DFT results

Crystal, Space group, Case, Theory, Result
ZrMoP, P-62m, -, GGA-PBEsol, bulk resistivity at room temperature 52.3 micro-ohm cm
ZrHfS3Te, #156, -0.5% biaxial strain in the (0001) plane, r2SCAN+rVV10, V/N 24.7 Å³ per atom